Computed values

formula	symmetry	system	functional	IP [eV]
rhombohedral InTe	#160	2D sheet, N = 2 layers	vdW-DF	5.19